Simulation summary

[GGA-PBEsol] La4BiAs2Te (P2/m, #10): mean atomic volume = 31.1 Å3/atom